r2SCAN+D4 gives monoclinic ordered CdS0.2Se0.8 (Cm) a calculated maximum bandgap in the neighbourhood of the Fermi energy of 1.058 eV and a calculated E_LUMO − E_HOMO of 1.058 eV.

revPBE predicts that 4H-ZnS (P63mc) has a calculated maximum bandgap in the neighbourhood of the Fermi energy of 2.321 eV and a calculated E_LUMO − E_HOMO of 2.321 eV. In experiments on it, the band gap is 3.85 eV (4H).